First-principles data

hexagonal CdCaOTe (P63mc)
functional: HSE06
incompressibility: 51 GPa

monoclinic CrTiNa2S4 (P2/m), in the Na2TiCrSe4 lattice
functional: PBEsol
spin polarization ratio near the Fermi energy: 97.71 %
largest local spin magnetic moment μ_spin: 3.078 μB

hexagonal CuAgCa2As2 (P-6m2)
functional: SevenNet-0 (machine-learned potential)
incompressibility: 61 GPa

tetragonal InAlN2 (P-4m2)
functional: PBEsol
remark: without LO-TO splitting
highest phonon wavenumber at q = 0 (without LO–TO splitting): 627 1/cm

monoclinic SnThLi2Se4 (P2/m)
functional: r2SCAN+SOC
mean atomic volume: 25.1 Å³/atom

tetragonal AlInGe2 (P4/mmm)
functional: r2SCAN
mean atomic volume: 20.4 Å³/atom

tetragonal ScCuCl4 (I-4)
functional: HSE06
calculated minimum direct band gap: 4.075 eV

tetragonal SnCd2SiP4 (I-4)
functional: r2SCAN
mass density: 4.411 g/cm³
average nearest-neighbor distance: 2.370 angstrom
a-axis lattice constant: 5.810 angstrom
length of lattice vector c: 11.05 angstrom
mean distance between the cadmium site and the 4 closest atoms: 2.575 angstrom